Computed values

1. In4O4SeS (space group P-6m2), +0.5% biaxial strain in the (0001) plane: DFT-LDA energy relative to the unstrained cell 0.412 meV/atom, mean in-plane stress, positive in tension 1.042 GPa
2. MgNiO2 (space group C2/m), -0.75% biaxial strain in the (001) plane: rigid-ion Morse (force field) energy relative to the unstrained cell 1.180 meV/atom, mean in-plane stress, positive in tension -2.765 GPa
3. Br2 Cl1 I1 In2 Tl2 (space group P4mm, tetragonal), under uniaxial strain of -1.2% in the [110] direction: GGA-PBE energy relative to the unstrained cell 0.357 meV/atom, uniaxial stress, positive in tension -0.266 GPa
4. C6 Si5 Sn1 (space group Cm, monoclinic), biaxially strained by +1.2% in the (001) plane: PET-OMAD-S (machine-learned potential) energy relative to the unstrained cell 3.787 meV/atom, mean in-plane stress, positive in tension 4.426 GPa